Simulation summary

MgRuSn4 [I4/mcm], electron carriers | r²SCAN+SOC (remark: The undoped crystal's own electrons and holes change the coefficient by 10 μV/K or more up to 10²¹ per cm³ at 300 K, up to 10²¹ at 600 K and up to 10²¹ at 900 K, and the second set's often at heavier doping and lower temperature too. Those values hang on the overlap, and on giving electrons and holes the same relaxation time. HSE06 gives these bands no gap) | highest power factor normalised by the relaxation time at room temperature 9.7 ×10¹⁰ W/(m K² s) | highest power factor normalised by the relaxation time at 600 K 9.4 ×10¹⁰ W/(m K² s) | highest power factor normalised by the relaxation time at 900 K 6.1 ×10¹⁰ W/(m K² s)